LDA gives a Hg atom occupying an Ag lattice site (Hg_Ag) in AgS2 [Fmmm, #69] (1 of 10 replaced) (remark: doubtful: it includes the strain energy of another functional's geometry) a substitution energy of 0.5 eV.
PBEsol gives Ga substituting for Co (site 1 of 5) in Fe3Co5 [P4mm] (1 in 20) a substitution energy of -0.5 eV.
PBEsol predicts that a P atom occupying an As lattice site (P_As) in SrFe2NAs [Cmcm, #63] (1 of 6 replaced) (remark: doubtful: the cells may be in different spin or electronic states, so their differences needn't come from the stated change) has a substitution energy of -0.8 eV.
TM predicts that a Te atom occupying a P lattice site (Te_P) (site 1 of 2) in Al3PAs2 [Pm, #6] (1 of 8 replaced) (remark: doubtful: it includes the strain energy of another functional's geometry) has a substitution energy of 1.2 eV.
r2SCAN+rVV10 predicts that a vanadium atom occupying a Cr lattice site (6-fold site) in Cr3AgO8 [P-1, #2] (1 of 9 replaced) has a substitution energy of -0.8 eV.
HSE06 predicts that a Sn atom occupying a Si lattice site (Sn_Si) in FeSi [Pm-3m, #221] (1 of 16 replaced) has a substitution energy of 3.5 eV.
LDA predicts that a Bi atom occupying a Ge lattice site (Bi_Ge) (site 2 of 4) in SnGe2Se2Te [P3m1, #156] (1 of 12 replaced) (remark: doubtful: it includes the strain energy of another functional's geometry) has a substitution energy of 0.4 eV.
PET-MAD-S 1.6 (machine-learned potential) predicts that a Hf atom occupying a Ta lattice site (Hf_Ta) in TaW2Mo [P4/mmm, #123] (1 of 8 replaced) has a substitution energy of 0.2 eV.
PET-OMat-S (machine-learned potential) gives a Cd atom occupying a Hg lattice site (Cd_Hg) in HgGeSe [P3m1, #156] (1 of 9 replaced) a substitution energy of 0.2 eV.
WC predicts that an As atom occupying a Sn lattice site (As_Sn) in Cu2HgSnS4 [I-42m, #121] (1 of 4 replaced) (remark: doubtful: it includes the strain energy of another functional's geometry) has a substitution energy of 1.4 eV.
HSE06 gives a Ni atom occupying a Pt lattice site (Ni_Pt) (7-fold site) in Nb4Pt5Sn5 [P1, #1] (1 of 10 replaced) (remark: doubtful: it includes the strain energy of another functional's geometry) a substitution energy of 1.1 eV.
r2SCAN+rVV10 gives a Hf atom occupying a Cr lattice site (Hf_Cr) in A15 Cr3Si (1 of 24 replaced) a substitution energy of 1.1 eV.